Simulation summary

| compound | system | theory | remark | ΔE<sub>B</sub>(O 1s, initial state) with respect to the pristine-film O average [eV] | initial-state ΔBE(O 1s) vs. the same atom without the defect [eV] |
|---|---|---|---|---|---|
| amorphous GaZnO_x (Ga/Zn = 1/1) | O atom (bonded to 1 Ga and 3 Zn; 2.86 Å from the defect) at an O vacancy with one H 2.5 Å away (charge -1; as H on metal; the missing O was bonded to 1 Ga and 2 Zn; the metals nearest to the vacant site are Ga at 1.6 Å, Zn at 1.7 Å, Zn at 2.2 Å, Ga at 2.9 Å and Ga at 3.3 Å) | r2SCAN | not checked against measurements; a learned potential made the glass; metals trap two of the electrons; without the cell's charged background, about 0.2 eV higher per unit of positive charge; with the core hole its sign may differ | -0.28 | -0.20 |
| amorphous InGaO_x (In/Ga = 1/2) | O atom (bonded to 1 In and 2 Ga; 3.73 Å from the defect) at an O vacancy holding two H (charge +2; as one H on metal and a hydroxyl; the missing O was bonded to 3 Ga; nearest metals Ga at 2.0 Å, Ga at 2.1 Å, Ga at 2.3 Å, Ga at 2.8 Å and Ga at 3.1 Å) | r2SCAN | not checked against measurements; a learned potential made the glass; without the cell's charged background, about 0.2 eV higher per unit of positive charge; with the core hole its sign may differ | 0.19 | -0.03 |
| amorphous indium gallium zinc oxide with an atomic ratio of In:Ga:Zn = 1:2:1 | O atom (bonded to 1 In, 2 Ga and 1 Zn; 3.07 Å from the defect) at interstitial H (charge +1; as a hydroxyl; nearest metals Ga at 2.4 Å, Ga at 2.4 Å, Zn at 2.6 Å, Zn at 2.7 Å and In at 2.8 Å) | r2SCAN | not checked against measurements; a learned potential made the glass; without the cell's charged background, about 0.2 eV higher per unit of positive charge; with the core hole its sign may differ | 0.34 | 0.12 |
| amorphous InZnO_x (In/Zn = 2/1) | O atom (bonded to 4 In; 3.27 Å from the defect) at an O vacancy holding one H (charge +1; as H on metal; the missing O was bonded to 2 In and 2 Zn; nearest metals Zn at 2.2 Å, Zn at 2.3 Å, In at 2.3 Å, In at 2.6 Å and In at 3.0 Å) | r2SCAN | not checked against measurements; a learned potential made the glass; without the cell's charged background, about 0.2 eV higher per unit of positive charge; with the core hole its sign may differ | -0.23 | 0.00 |